Computed values

| crystal | space group | method | result |
|---|---|---|---|
| Ta10Ni2Rh3 intermetallic | Pnnm, orthorhombic | r2SCAN | bulk modulus 234 GPa |
| Ni7Ga2O10 (nickel gallium oxide) | P1, triclinic | r2SCAN+U | formation energy -1.45 eV per atom |